Computed values

[SevenNet-l3i5 (machine-learned potential)] TiWN2 in P-6: volume = 10.8 Å³ per atom